First-principles data

Task: estimate the DFT (PBEsol) result for B lattice diffusion in bcc Mo (remark: the same calculation in r2SCAN missed its lab check).
Answer: energy of B in the substitutional position above its ground-state configuration there 0.19 eV and interstitial B energy relative to the most stable B site there 0.00 eV

Q: What does RPBE give for B diffusion in bulk bcc W (remark: the same calculation in r2SCAN missed its lab check)?
A: The energy of B in the substitutional position above its ground-state configuration there is 0.55 eV and the interstitial B energy relative to the most stable B site there is 0.00 eV.